Simulation summary

According to r2SCAN meta-GGA, AuAgSc (I4mm) has a shear modulus of 46.3 GPa, a Young's modulus of 123 GPa, a Poisson ratio of 0.32, a density of 10.5 g/cm³, a hydrostatic bulk modulus of 114 GPa and a universal anisotropy index of 1.7.

According to r2SCAN meta-GGA, Ga4ZnIr3Y2 (P-4m2) has an elastic constant (C11) of 148 GPa, an elastic constant (C12) of 121 GPa, an elastic constant (C13) of 128 GPa, an elastic constant (C33) of 196 GPa, an elastic constant (C44) of 45.2 GPa and an elastic constant (C66) of 37.4 GPa.

According to r2SCAN meta-GGA, Cu2PO4 (P-1) has a resistivity times mean free path along worst axis of 312 ×10⁻¹⁶ Ω m² and a spin polarisation of current of 18 %.

At the r²SCAN+U level, NiLi4Si2O7 (P1) shows a hole mass (at 7° from [10−1]) of 6.3 m_e and a hole mass (at 27° from a) of 22 m_e.

At the r2SCAN meta-GGA level, Ta4Au2CN (P-3m1) shows a unscreened plasma energy of free electrons of 4.62 eV, a least unscreened plasma energy over polarisations of 3.81 eV, a lowest plasmon of 17.80 eV, a sunlight absorbed by an opaque piece of 43 %, a daylight through a 10 nm film of 22 % and a width of hyperbolic range of 0.00 eV.

At the r2SCAN meta-GGA level, Cu2HgSnTeS3 (Cm) shows a colour CIELAB (L*) of 61, a colour CIELAB (a*) of -1, a colour CIELAB (b*) of 2 and a colour CIELAB (C*) of 2.

At the r2SCAN meta-GGA level, Ca4As2S (I-42d) shows a mean Bader charge (Ca) of 1.42 e, a mean Bader charge (As) of -2.05 e and a mean Bader charge (S) of -1.59 e.

According to r²SCAN + SOC, SnIn2SrBr6 (R3) has a valence spin splitting of 10 meV, a valence spin splitting coefficient α of 0.11 eV Å, a conduction spin splitting of 0.00 meV and a conduction spin splitting coefficient α of 0.08 eV Å.

At the r²SCAN+rVV10 level, Ag2ScGaSe4 (I-4) shows an energy above hull of 101 meV/atom, a cohesive energy of 3.85 eV/atom and a density of 5.19 g/cm³.

According to r²SCAN+rVV10, BiTlK2 (Pbcm) has a states at the Fermi level per eV per atom of its element (Tl 6s) of 0.043, a states at the Fermi level per eV per atom of its element (Tl 6p) of 0.22, a states at the Fermi level per eV per atom of its element (Bi 6s) of 0.005 and a states at the Fermi level per eV per atom of its element (Bi 6p) of 0.92.

At the r²SCAN + SOC level, C18H20N4O6 (P-1) shows a valence spin splitting of 0.00 meV, a valence spin splitting coefficient α of 0.00 eV Å, a conduction spin splitting of 0.00 meV and a conduction spin splitting coefficient α of 0.00 eV Å.

At the r2SCAN meta-GGA level, molybdenum digermanide (P6_222) shows a reflectance (450 nm) of 53 %, a reflectance (550 nm) of 57 %, a reflectance (633 nm) of 54 % and a reflectance (650 nm) of 54 %.

According to r2SCAN meta-GGA, Ir3NiLa6 (P2_1/m) has a resistivity times mean free path along worst axis of 39.4 ×10⁻¹⁶ Ω m².

At the r2SCAN meta-GGA level, Ag6Ca5Ba (Cmmm) shows a formation energy of -0.2 eV per atom.

According to r²SCAN+rVV10, C8H40N4O16P4 (P21/c) has an elastic constant (C44) of 12.3 GPa, an elastic constant (C55) of 9.9 GPa, an elastic constant (C66) of 10.7 GPa, an elastic constant (C15) of -3.5 GPa, an elastic constant (C25) of -1.6 GPa and an elastic constant (C35) of -1.4 GPa.

According to r²SCAN+rVV10, Ca5SrTe6 (C2/m) has a bulk modulus of 41 GPa.

At the r²SCAN+U level, Fe2SrO4 (P2_1/m) shows a mean Bader basin volume (Sr) of 17.1 Å³, a mean Bader basin volume (Fe) of 7.6 Å³ and a mean Bader basin volume (O) of 13.8 Å³.

At the r2SCAN meta-GGA level, TaNi3Pt4 (I4/mmm) shows a resistivity times mean free path along worst axis of 26.2 ×10⁻¹⁶ Ω m².

According to r²SCAN+U, SnFe2LaO6 (P1) has an electron density of states mass of 0.92 m_e, an effective density of conduction states at 300 K of 2.2e+19 per cm³, a distance to the next conduction band of its spin of 0.41 eV, a distance to the conduction bottom of the other spin of 0.71 eV, a hole mass of 13 m_e and a hole density of states mass of 8.1 m_e.

According to r2SCAN meta-GGA, Al2Rb2Si3O10 (Fdd2) has a bulk modulus of 30 GPa.

At the r²SCAN shifted to the HSE06 gap level, SnCaS3 (R-3) shows a refractive index at long wavelengths of 2.45, an electronic permittivity of 5.99, a refractive index at 589 nm of 2.63, a birefringence at long wavelengths of 0.059, a birefringence at 589 nm of 0.077 and a Abbe number of 8.8.

According to r2SCAN meta-GGA, IrPtRbO6 (P312) has a volume of 16 Å³ per atom.

At the r²SCAN+rVV10 level, AgTe3 (Im-3m) shows an interband ε2 (0.5 eV) of 73, an interband ε2 (0.75 eV) of 76, an interband ε2 (1 eV) of 29, an interband ε2 (1.25 eV) of 14, an interband ε2 (1.5 eV) of 7.8 and an interband ε2 (2 eV) of 3.5.

According to r2SCAN meta-GGA, SnPt4Ba2Sb3 (P-4m2) has an electrons per atom (filled shells, Sn 5p) of 2.9, a band centre from the Fermi level (filled shells, Sn 5p) of -3.24 eV, an electrons per atom (filled shells, Sb 5s) of 1.7, a band centre from the Fermi level (filled shells, Sb 5s) of -9.89 eV, an electrons per atom (filled shells, Sb 5p) of 3.6 and a band centre from the Fermi level (filled shells, Sb 5p) of -3.71 eV.